{"compound": "Ca3SnF2", "space_group": "Cmcm", "system": "under 1 GPa", "method": "rVV10", "calculated smallest valence-to-conduction band gap at the same k-point [eV]": 0.998}